Calculated properties

InAlO<sub>3</sub> [R32], R32 order with 12% unlike pairs by PBE => atomic volume 11.0 Å^3/atom
InAl<sub>2</sub> [I4/mmm], at 12 GPa by PBEsol (remark: without LO-TO splitting) => highest Γ-point phonon frequency 338 cm-1
ZnAl2O4 spinel [Fd-3m], -0.8% uniaxial strain along [001] by PBE => volumetric mass density 4.465 g/cm3, average nearest-neighbour interatomic distance 1.932 angstrom, shortest Zn–neighbor distance in the first coordination shell 1.973 angstrom, largest Zn–ligand distance in the first coordination shell 1.973 angstrom, average transverse strain 0.284 %; vs experiment: unstrained ZnAl2O4 (Fd-3m): density = 4.5 g/cm³
Ga<sub>2</sub>AlP<sub>3</sub> [P3m1] by PBE0@PBE => calculated band gap E<sub>g</sub> 2.87 eV
RuIrCo [P3m1], +2% uniaxial strain along [11-20] by PBE => electronic DOS in a window of about ±0.4 eV centered on the Fermi energy 1.210 states/eV per atom, maximum local spin moment 1.399 Bohr magnetons
TiMoN [Imma], -1% uniaxial strain along [010] by PBEsol => cell length a 4.145 angstrom, b-axis lattice constant 4.211 angstrom, lattice parameter c 8.088 angstrom, volumetric mass density 7.426 g/cm3, average nearest-neighbour interatomic distance 2.023 angstrom, shortest N–neighbor distance in the first coordination shell 1.990 angstrom
LaLuIn<sub>2</sub>O<sub>6</sub> [I-42m] by PBEsol => direction-averaged hole mass m<sub>h</sub> (harmonic mean) 0.787 mₑ
Fe<sub>3</sub>PtNi [P4mm] by r2SCAN => electronic DOS in a window of about ±0.2 eV centered on the Fermi energy 0.632 states/eV per atom, spin polarisation near the Fermi level -60.40 %, maximum local spin moment 3.294 Bohr magnetons
AgInAsCl [I2<sub>1</sub>2<sub>1</sub>2<sub>1</sub>], -1.5% biaxial strain in the (001) plane by SevenNet-0+D3(BJ) (machine-learned potential) (remark: doubtful: it relaxed to a cell whose proportions differ from the given one's by over 8%) => atomic volume 27.5 Å^3/atom
K<sub>2</sub>TaNbO<sub>6</sub> [P4/mmm], +1.5% shear strain between [110] and [001] by HSE06@PBE => calculated smallest valence-to-conduction band gap at the same k-point 3.850 eV
ScSi<sub>2</sub>NbTe<sub>8</sub> [Cm], -2.25% uniaxial strain along [010] by PET-MAD-S 1.6 (machine-learned potential) => atomic volume 29.3 Å^3/atom
BaPtSi<sub>3</sub> [I4mm], -1.5% uniaxial strain along [001] by PBEsol => electronic DOS in a window of about ±0.2 eV centered on the Fermi energy 0.343 states/eV per atom, strain-induced change in total energy 2.067 meV per atom, uniaxial stress σ (positive in tension) -2.057 GPa